Calculated properties

Calculations on a random solid solution of Rh<sub>0.375</sub>Zr<sub>2.625</sub>N<sub>4</sub> (Pnma) with r²SCAN yield a mean absolute spin magnetic moment within Rh atomic spheres of 0.14 μ_B.
With HSE06, we obtain for the C-P pair (CP–PIn) in ZB indium phosphide a pairing energy (isolated defects minus complex) for Fermi level at the valence band maximum of 0.92 eV, a pairing energy (isolated defects minus complex) for Fermi level in the middle of the gap of 0.92 eV, a pairing energy (isolated defects minus complex) for Fermi level at the conduction band minimum of 0.39 eV and a pairing energy (isolated defects minus complex) for neutral pair from neutral constituents of 1.71 eV.
Calculations on the (010) facet of potassium neodymium tungstate (C2/m) (Nd termination above 2 O and W, from the bulk band edges) with r²SCAN (remark: 4f levels left out) yield an E<sub>vac</sub> − E<sub>VBM</sub> of 5.4 eV.
With r²SCAN+rVV10 with HSE06 band edges, we obtain for substitutional La on the Sr site (LaSr) in Sr<sub>2</sub>YAlTe<sub>5</sub> (Cmc2<sub>1</sub>) (site 4a at 0 0.12 0, in the growth that favours it most) (remark: further charges may be stable) an E<sub>form</sub> at the VBM (q = +1) of -1.11 eV and an E<sub>form</sub> at the VBM (q = 0) of 0.63 eV.
Calculations on a missing Ge atom (VGe) in BaGe<sub>2</sub>P<sub>2</sub> (P4<sub>2</sub>mc) (site 4e at 0.17 0.5 0.62) with HSE06 yield a (1+/2+) level relative to the valence band maximum of 0.32 eV, a (1+/2+) level's depth below the conduction band minimum of 0.94 eV, a (0/1+) level relative to the valence band maximum of 0.35 eV and a (0/1+) level's depth below the conduction band minimum of 0.90 eV.
Calculations on the Fe-S pair (FeGa–SN) in hexagonal gallium nitride with HSE06 yield a pairing energy (isolated defects minus complex) for Fermi level at the valence band maximum of 0.10 eV, a pairing energy (isolated defects minus complex) for Fermi level in the middle of the gap of 0.10 eV, a pairing energy (isolated defects minus complex) for Fermi level at the conduction band minimum of 0.97 eV and a pairing energy (isolated defects minus complex) for neutral pair from neutral constituents of 1.42 eV.
With r²SCAN, we obtain for a self-trapped hole in Cu3GaAl2Se6 (C2) (remark: no self-trapped carrier was found) a self-trapping energy of 0.00 eV.
With r²SCAN+rVV10, we obtain for the (011) facet of copper barium tin selenide (Ama2) (Se termination above Ba<sub>2</sub>Se<sub>2</sub>, from the bulk band edges) a conduction band minimum below the vacuum level of 3.5 eV.
With r²SCAN with HSE06 band edges, we obtain for a S-on-Se antisite defect (SSe) in Zn<sub>3</sub>SeS<sub>2</sub> (Cc) (in the growth that favours it most) a defect formation energy with E<sub>F</sub> halfway between the VBM and CBM of 0.04 eV.
Calculations on the (110) facet of Sc<sub>4</sub>AsSe<sub>4</sub> (I4/m) (half a plane of As termination above Sc) with r²SCAN yield an outward relaxation of surface As atoms relative to the slab center of 0.01 angstrom.
With HSE06, we obtain for the (010) surface of AuAlTe2 (Ibam) (ending in Te over AuAl, from the bulk band edges) an E<sub>vac</sub> − E<sub>VBM</sub> of 5.3 eV.
With r²SCAN+rVV10, we obtain for the (100) surface of AgInGa4Te8 (C2) (ending in Te (out of GaTe2) over GaTe (out of GaTe2) and Te) a surface energy γ of 0.4 J m-2.
With r²SCAN+rVV10 with HSE06 band edges, we obtain for substitutional vanadium on the Mg site in Mg<sub>4</sub>Te<sub>3</sub>S (Pmn2<sub>1</sub>) (site 2a at 0 0.83 0.45) a 0–0 transition energy for electron capture starting from charge state +1 of 1.94 eV, a lattice relaxation energy for electron capture by the +1 charge state of 0.39 eV, an avg. phonon energy (e⁻ capture at q = +1) of 28 meV, a lower bound to the Huang-Rhys S factor for electron capture at a centre in charge state +1 of 13.6, a classical barrier height E<sub>b</sub> for radiationless electron capture at defect charge +1 of 1.56 eV and a photoluminescence peak energy for radiative recombination of a conduction-band electron with the defect in charge state +1 of 1.55 eV.
Calculations on the (10-11) facet of CaIr<sub>2</sub>P<sub>2</sub> (P3<sub>2</sub>21) (Ir termination above P, from the bulk band edges) with r²SCAN yield a conduction band minimum below the vacuum level of 4.1 eV.
With r²SCAN+rVV10 with HSE06 band edges, we obtain for substitutional O on the N site (ON) in C<sub>10</sub>H<sub>10</sub>N<sub>2</sub>S<sub>6</sub>Zn (C2/c) (in equilibrium with the phases into which the crystal would decompose) a defect formation energy with E<sub>F</sub> halfway between the VBM and CBM of 1.93 eV.
Calculations on the (100) surface of Zn2SeS (P-4m2) (ending in ZnS over ZnSe, from the bulk band edges) with r²SCAN yield an E<sub>vac</sub> − E<sub>VBM</sub> of 6.0 eV.